Calculated properties

## 4H-silicon carbide, Ge_{C} center, 2b site (1/3, 2/3, 0.44)
r2SCAN with HSE06 band edges results
remark: further charges may be stable
unpaired electrons (charge +1): 1
unpaired electrons (charge 0): 0.00